L12 Al3Li(111) with 8.1 O atoms per nm², deposited at random and annealed (mean of 2 samples, 111 Å² surface cell) was studied in r²SCAN, where its mean Al–O bond distance across the interface between added atoms and substrate equals 1.79 Å and its mean Li–O bond distance across the interface between added atoms and substrate equals 1.92 Å.
Within r²SCAN, the Al termination of θ-CuAl2(110) at an adsorbate coverage of one O atom per simulation cell (cut with its top layer 1.35 Å above the next (Al) layer, termination variant 1, 163 Å² surface cell) is found to have a mean Al–O bond distance across the interface between added atoms and substrate of 1.85 Å.
Within r²SCAN, Ru2Al3(110) (Os2Al3 prototype) with randomly placed, subsequently annealed O atoms at an areal density of 16.1 per nm² (mean of 2 samples, 155 Å² surface cell) is found to have a mean Al–O bond distance across the interface between added atoms and substrate of 1.79 Å and a mean Ru–O bond distance across the interface between added atoms and substrate of 2.14 Å.
Within r²SCAN, Al-terminated θ-CuAl2(110) under a thin melt-quenched SiO2 layer (layer of 39 atoms per nm², mean of 2 samples, cut with its top layer 1.35 Å above the next (Al) layer, termination variant 1, 163 Å² surface cell) (remark: a learned potential made the layer) is found to have a mean Al–O bond distance across the interface between added atoms and substrate of 1.83 Å and a mean Al–Si bond distance across the interface between added atoms and substrate of 2.58 Å.
thin melt-quenched SiO2 film on fcc Al(111) (layer of 38 atoms per nm², mean of 2 samples, 111 Å² surface cell) was studied in r²SCAN (remark: a learned potential made the layer), where its mean Al–O bond distance across the interface between added atoms and substrate equals 1.83 Å and its mean Al–Si bond distance across the interface between added atoms and substrate equals 2.51 Å.
Within r²SCAN, CsCl-structured ScAl(110) with a thin SiO2 capping layer made by melt-quenching (layer of 40 atoms per nm², mean of 2 samples, 128 Å² surface cell) (remark: a learned potential made the layer; the bare face reconstructs in this cell) is found to have a mean Al–O bond distance across the interface between added atoms and substrate of 1.85 Å, a mean Al–Si bond distance across the interface between added atoms and substrate of 2.71 Å, a mean Sc–O bond distance across the interface between added atoms and substrate of 2.17 Å and a mean Sc–Si bond distance across the interface between added atoms and substrate of 2.87 Å.